DFT results

Hf<sub>2</sub>B<sub>3</sub> (Cmcm, orthorhombic), gallium-on-boron substitution (Ga<sub>B</sub>) (site 3 of 3), 1 in every 30 substituted
functional: DFT (r2SCAN)
N(E) within ~0.4 eV of E<sub>F</sub>: 0.259 states/eV per atom

RuNi4Ga5 (P4/mmm), (110) surface, 8.3 Å film
functional: DFT (PBEsol)
N(E) within ~0.2 eV of E<sub>F</sub>: 0.609 states/eV per atom

CdGa<sub>2</sub>Se<sub>2</sub>Te<sub>2</sub> (P1, triclinic), silicon-on-gallium substitution (Si<sub>Ga</sub>) (site 1 of 2), 1 in every 10 substituted
functional: hybrid DFT (HSE06)
calculated widest band gap in the vicinity of the Fermi level: 1.824 eV
calculated E<sub>gap</sub> (HOMO-LUMO): 0.000 eV

WFe<sub>2</sub>Al (P4/mmm, tetragonal), (110) surface plane, 16.1 Å thick
functional: DFT (PBEsol)
E<sub>vac</sub> − E<sub>F</sub>: 4.83 eV

MoCo<sub>2</sub>Si<sub>3</sub> (R3m, rhombohedral)
functional: hybrid DFT (HSE06)
calculated energy gap: 0.69 eV

Mg<sub>6</sub>Si<sub>2</sub>N (Fm-3m, cubic), cadmium-on-magnesium substitution (Cd<sub>Mg</sub>), 1 in every 48 substituted
functional: DFT (r2SCAN)
substitution energy: 0.94 eV

MnNi4Ge (C2/m), (100) surface, 3.7 Å film
functional: DFT (r2SCAN)
average nearest-neighbour interatomic distance: 2.397 Å
distance between the top and bottom atomic planes of the slab: 2.364 Å
closest atom–atom distance: 2.364 Å

AgGa<sub>2</sub>Al<sub>5</sub> (C2/m, monoclinic), neutral silver-on-aluminum antisite defect (Ag<sub>Al</sub>) (site 4 of 4), 32-atom supercell, elemental reference states
functional: DFT (r2SCAN)
E<sub>f</sub>: -0.04 eV

Ba<sub>4</sub>Zn<sub>2</sub>As<sub>2</sub>BiSb (Pm, monoclinic)
functional: DFT (r2SCAN)
conduction-band effective mass: 0.24 mₑ

Au4Si (C2221), (100) surface, 11.7 Å film
functional: r2SCAN+SOC
remark: doubtful: it includes the strain energy of another functional's geometry
E<sub>surf</sub>: 1.11 J m-2

CdGaSbSe (R3m, rhombohedral), silver-on-cadmium substitution (Ag<sub>Cd</sub>), 25% Ag-doped
functional: DFT (PBEsol)
calculated E<sub>gap</sub> (HOMO-LUMO): 0.000 eV

Cd5S3Se2 (Immm), neutral S vacancy (site 2 of 2), 30-atom cell, from the pure elements
functional: r2SCAN+D4+SOC
remark: doubtful: it includes the strain energy of another functional's geometry
E<sub>f</sub>: 2.96 eV

cubic CaSiO<sub>3</sub> perovskite (Pm-3m, cubic), hydrogen-on-oxygen substitution (H<sub>O</sub>), 1 in every 24 substituted
functional: hybrid DFT (HSE06)
calculated widest band gap in the vicinity of the Fermi level: 4.030 eV
calculated E<sub>gap</sub> (HOMO-LUMO): 1.175 eV
total magnetization of the cell: 1 μB
largest atomic spin magnetic moment: 0.119 μB

CsCl-type ScAu, hafnium-on-scandium substitution (Hf<sub>Sc</sub>), 1 in every 16 substituted
functional: DFT (PBEsol)
substitution energy: 0.77 eV

La<sub>6</sub>CN<sub>2</sub> (P-1, triclinic), (001) surface plane, 8.3 Å thick
functional: DFT (r2SCAN)
calculated energy gap: 0.00 eV

Co4Pd3Mn2 (C2/m)
functional: HISS
N(E) within ~0.4 eV of E<sub>F</sub>: 0.295 states/eV per atom
near-E<sub>F</sub> spin polarization: -36.17 %
largest atomic spin magnetic moment: 4.170 μB